Simulation summary

crystal	system	functional	remark	log₁₀[k(200 °C)/s⁻¹]	log₁₀[k(300 °C)/s⁻¹]	log₁₀[k(400 °C)/s⁻¹]
O diffusing outward at the Ir(111) surface	10.3 O/nm² adlayer (6 per cell), initial state: weakest-bound atom at its most stable site up to 2.15 Å deep, final state: at its most stable surface site, others adsorbed throughout	rev-vdW-DF2 + harmonic transition-state theory	not checked against measurements; the saddle leads to a state with a displaced host atom	10.1	10.6	11.0